Computed values

Task: estimate the PBE0-D3(BJ)//ωB97X-D3(BJ) result for the gas-phase dissociation OsO3F2 → OsO2F2 + O (remark: not checked against measurements).
Answer: bond dissociation energy at 0 K 3.42 eV

Q: What does ωB97M-V//ωB97X-D3(BJ) give for the gas-phase dissociation SnEtCl2 → SnCl2 + C2H5 (remark: not checked against measurements)?
A: The bond dissociation energy at 0 K is 0.87 eV.

Task: estimate the ωB97M-V//ωB97X-D3(BJ) result for the gas-phase dissociation ReOF → ReF + O (remark: not checked against measurements; a ground state's spin is unsure).
Answer: bond dissociation energy at 0 K 6.45 eV

Q: What does PBE0-D3(BJ)//ωB97X-D3(BJ) give for the gas-phase dissociation Zn(allyl)Cl → Zn(allyl) + Cl (remark: not checked against measurements)?
A: The bond dissociation energy at 0 K is 4.46 eV.

Q: What does PBE0-D3(BJ)//ωB97X-D3(BJ) give for the IrOCl + Cl channel of gas-phase IrOCl$_{2}$ dissociation (remark: not checked against measurements)?
A: The bond dissociation energy at 0 K is 3.18 eV.

Q: What does ωB97M-V//ωB97X-D3(BJ) give for the gas-phase dissociation GaCl2(StBu) → GaCl2 + StBu (remark: not checked against measurements)?
A: The bond dissociation energy at 0 K is 3.33 eV.

Task: estimate the r2SCAN-D4//ωB97X-D3(BJ) result for the GeBr$_{2}$I + I channel of gas-phase GeBr$_{2}$I$_{2}$ dissociation (remark: not checked against measurements).
Answer: bond dissociation energy at 0 K 2.25 eV

Task: estimate the PBE0-D3(BJ)//ωB97X-D3(BJ) result for the gas-phase dissociation Zr(NEtMe)4 → Zr(NEtMe)3 + NEtMe (remark: not checked against measurements).
Answer: bond dissociation energy at 0 K 3.67 eV

Task: estimate the B2GP-PLYP-D3(BJ)//ωB97X-D3(BJ) result for the gas-phase dissociation Cu(acac)(SMe2) → Cu(acac) + Me2S (acac: acetylacetonato) (remark: not checked against measurements).
Answer: bond dissociation energy at 0 K 1.38 eV

Q: What does r2SCAN-D4//ωB97X-D3(BJ) give for the gas-phase dissociation SnMe3(CF3) → SnMe3 + CF3 (remark: not checked against measurements)?
A: The bond dissociation energy at 0 K is 2.79 eV.

Task: estimate the PBE0-D3(BJ)//ωB97X-D3(BJ) result for the gas-phase dissociation HfH4 → HfH3 + H (remark: not checked against measurements).
Answer: bond dissociation energy at 0 K 3.23 eV

Q: What does ωB97M-V//ωB97X-D3(BJ) give for the gas-phase dissociation SiPhF3 → SiPhF2 + F (remark: not checked against measurements)?
A: The bond dissociation energy at 0 K is 7.03 eV.

Q: What does r2SCAN-D4//ωB97X-D3(BJ) give for the gas-phase dissociation SnCl3(OEt) → SnCl2(OEt) + Cl (remark: not checked against measurements)?
A: The bond dissociation energy at 0 K is 3.48 eV.

Task: estimate the CCSD(T)//ωB97X-D3(BJ) result for the gas-phase dissociation MgClI → MgI + Cl (remark: not checked against measurements).
Answer: bond dissociation energy at 0 K 4.71 eV

Task: estimate the PBE0-D3(BJ)//ωB97X-D3(BJ) result for the gas-phase dissociation SnH(OMe)3 → SnH(OMe)2 + OCH3 (remark: not checked against measurements).
Answer: bond dissociation energy at 0 K 3.02 eV

Q: What does B2GP-PLYP-D3(BJ)//ωB97X-D3(BJ) give for IrCl(CO)$_{2}$(g) dissociating to IrCl(CO)(g) and CO(g) (remark: not checked against measurements; includes a large, rough spin-orbit shift)?
A: The bond dissociation energy at 0 K is 2.82 eV.

Q: What does PBE0-D3(BJ)//ωB97X-D3(BJ) give for Rh(C$_{2}$H$_{4}$)$_{2}$(g) dissociating to Rh(C$_{2}$H$_{4}$)(g) and C$_{2}$H$_{4}$(g) (remark: not checked against measurements)?
A: The bond dissociation energy at 0 K is 1.52 eV.

Q: What does r2SCAN-D4//ωB97X-D3(BJ) give for the AsF$_{3}$ + F channel of gas-phase AsF$_{4}$ dissociation (remark: not checked against measurements)?
A: The bond dissociation energy at 0 K is 1.71 eV.

Task: estimate the PBE0-D3(BJ)//ωB97X-D3(BJ) result for the gas-phase dissociation Co(EtCp)H → CoH + EtCp (remark: not checked against measurements).
Answer: bond dissociation energy at 0 K 3.19 eV

Q: What does ωB97M-V//ωB97X-D3(BJ) give for the gas-phase dissociation BCl2(OPh) → BCl2 + OPh (remark: not checked against measurements)?
A: The bond dissociation energy at 0 K is 5.00 eV.

Q: What does r2SCAN-D4//ωB97X-D3(BJ) give for SnF$_{4}$(C$_{2}$H$_{4}$)(g) dissociating to SnF$_{4}$(g) and C$_{2}$H$_{4}$(g) (remark: not checked against measurements)?
A: The bond dissociation energy at 0 K is 0.42 eV.

Q: What does PBE0-D3(BJ)//ωB97X-D3(BJ) give for the Fe(CO)$_{3}$ + Cl channel of gas-phase FeCl(CO)$_{3}$ dissociation (remark: not checked against measurements; a ground state's spin is unsure)?
A: The bond dissociation energy at 0 K is 3.46 eV.

Q: What does B2GP-PLYP-D3(BJ)//ωB97X-D3(BJ) give for the gas-phase dissociation iPrCp → C8H10 (SMILES CC(C)C1=CC=C[C]1) + H (parent molecule: isopropylcyclopentadienyl radical) (remark: not checked against measurements)?
A: The bond dissociation energy at 0 K is 4.81 eV.

Task: estimate the ωB97M-V//ωB97X-D3(BJ) result for the VO + Br channel of gas-phase VOBr dissociation (remark: not checked against measurements).
Answer: bond dissociation energy at 0 K 3.83 eV